Computed values

When Fe incorporated on the Y sublattice in cubic Y2O3 (Ia-3) (charge +1, spin 2, on the Y site with 6 O at a mean 2.28 Å, about Ci symmetry, nucleus: Y with 6 O at 2.22 to 2.39 Å, 3.43 Å from the atom with the most spin, mean of 2 alike) is calculated with PBEsol on HSE06 geometries (remark: hardly checked against measurements for such a metal; the isotropic part lacks core polarization), the isotropic part of the ⁸⁹Y hyperfine tensor is -2.17 MHz and the anisotropic ⁸⁹Y hyperfine parameter b (A∥ = a + 2b) is -0.35 MHz.